Simulation summary

Task: estimate the B2GP-PLYP-D3(BJ)//ωB97X-D3(BJ) result for Au(PH3)⁺ formation from gas-phase AuCl(PH3) (e⁻ + AuCl(PH3) → Au(PH3)⁺ + Cl + 2e⁻) (remark: not checked against measurements).
Answer: thermochemical threshold energy at 0 K 10.96 eV

Q: What does PBE0-D3(BJ)//ωB97X-D3(BJ) give for the loss of Cl⁻ from CFCl2 on gas-phase electron attachment to leave neutral CFCl (remark: not checked against measurements)?
A: The thermochemical threshold energy at 0 K is -0.71 eV.

Task: estimate the r²SCAN-D4//ωB97X-D3(BJ) result for the reaction CF2BrI(g) + e⁻ → CF2I⁻(g) + Br(g) (remark: not checked against measurements).
Answer: thermochemical threshold energy at 0 K 0.28 eV

Q: What does CCSD(T)//ωB97X-D3(BJ) give for Zr(OH)2⁺ formation from gas-phase ZrF(OH)2 (e⁻ + ZrF(OH)2 → Zr(OH)2⁺ + F + 2e⁻) (remark: not checked against measurements)?
A: The thermochemical threshold energy at 0 K is 13.16 eV.